Simulation summary

compound & space group & system & theory & work function [eV] \\
\hline
beryllium diphosphide (BeP2) & I41/amd & (101) slab & r2SCAN meta-GGA & 5.18 \\
AgSr2Ge3 & Fmmm & (110) slab & r2SCAN meta-GGA & 3.36 \\
Ti3P-type Nb3Si & - & (210) slab & r2SCAN meta-GGA & 3.96 \\
W4Ta3 & I4/mmm & (112) slab & r2SCAN meta-GGA & 4.36 \\
La3SbN2 & Pmmn & (001) slab & r2SCAN meta-GGA & 2.36 \\
Ni3O5B & Pbam & (011) slab & r2SCAN meta-GGA & 5.40 \\
CaCu4P2 & R-3m & (10-17) surface & r2SCAN meta-GGA & 4.23 \\
Ti2Ge3 & Cmce & (130) surface & r2SCAN meta-GGA & 4.48 \\
ZnNiSb2 & P-3m1 & (10-10) slab, non-spin-polarized & r2SCAN meta-GGA & 4.55 \\
RuNbTa2 & Fm-3m & (110) slab & r2SCAN meta-GGA & 4.50 \\
FeMo4Ta5 & R-3m & (11-23) slab & r2SCAN meta-GGA & 4.25 \\
ScFeC2 & P4/nmm & (111) surface, no spin & r2SCAN meta-GGA & 4.07 \\